Calculated properties

Mg$_4$NiCu [P4/mcc]; DFT-PBEsol; volume: 17.2 Å^3/atom
GaB$_2$P$_2$Sb [P3m1], Ge-for-P substitution (next to 3 B and 1 Ga), 1/8 substitution; SCAN (remark: doubtful: it includes the strain energy of another functional's geometry); energy of substitution: 0.38 eV
Ta$_2$TiSi$_3$C$_6$ [P3m1], neutral antisite Si on the Ta sublattice (site 2 of 2), 36-atom supercell; PBEsol+DMFT; largest paramagnetic-state d-shell local moment at long times: 0.087 Bohr magnetons; maximum short-time (τ = 0) d-shell moment: 1.465 Bohr magnetons
Pt$_4$Pd$_4$Zn [I4/mmm], (100) surface, 8.2-Å-thick slab; vdW-DF2 (remark: doubtful: it includes the strain energy of another functional's geometry); surface energy σ: 1.27 J/m²
LaOAt [P4/nmm], atomically thin sheet, 2 ML; mTASK; theoretical minimum direct band gap: 4.588 eV
Mg$_2$GeSe$_4$ [I$\bar{4}$2m], (101) surface, 10.5-Å-thick slab; DFT-PBEsol; theoretical energy band gap: 1.81 eV; vs observed: bulk Mg2GeSe4 (orthorhombic, Pnma): band gap = 2.02 eV (single crystal)
RhPtNiGa [F$\bar{4}$3m]; DFT (LDA); density of electronic states g(E) within roughly 0.2 eV on either side of the Fermi level: 1.260 states/eV per atom; Fermi velocity averaged over the Fermi surface: 1.820 10⁵ m/s; near-E$_F$ spin polarization: -44.83 %; maximum site-projected spin moment: 0.447 Bohr magnetons
MgZrPdZn [F$\bar{4}$3m], neutral Mg-site vacancy, 32-atom supercell; r²SCAN+SOC; density of electronic states g(E) within roughly 0.4 eV on either side of the Fermi level: 0.489 states/eV per atom
Ta$_2$Pt [I4/mmm]; DFT-r2SCAN; volume: 16.9 Å^3/atom
ordered Cd$_{0.2}$Hg$_{0.4}$Zn$_{0.4}$Se [Imm2], (100) surface, 6.2-Å-thick slab; DFT-HSE06; electron affinity χ: 4.07 eV
Pd$_2$Ge [P31m], Sb-for-Ge substitution (site 2 of 2), 1/9 substitution; DFT-r2SCAN; energy of substitution: 0.18 eV
Mg$_3$SeTe$_2$ [Cc], (010) surface, 20.0-Å-thick slab; DFT-r2SCAN; electron affinity χ: 3.03 eV
ordered MnAl$_{2.5}$Ga$_{0.5}$ [Pnnm]; MACE-MPA-0 (machine-learned potential); enthalpy of formation: -0.22 eV atom⁻¹
Cr$_3$Ni$_5$ [Cmmm], Co-for-Ni substitution (site 1 of 3), 1/20 substitution; PET-OMat-S (machine-learned potential); energy of substitution: 0.18 eV
ordered Ir$_3$In$_{0.5}$Al$_{0.5}$ [P4/mmm], neutral In-site vacancy, 32-atom supercell, elemental reference states; DFT-r2SCAN; formation enthalpy: 2.16 eV
Rb2KRhCl6 [P-3m1], Te substituting for Cl, 1 in 18; DFT-HSE06; a: 7.373 Å; lattice constant c: 7.674 Å; mean separation between the doped site and its nearest neighbour (NN): 2.569 Å; atomic volume change ΔΩ/Ω$_0$: 3.756 %